First-principles data

Compound	Space group	Method	Shear modulus [GPa]	Young's modulus [GPa]
KNaLi2Mg2Si2S8	P-4, tetragonal	r2SCAN+rVV10	18	47
Nb3Ag	Pm-3n	r2SCAN+rVV10	61	165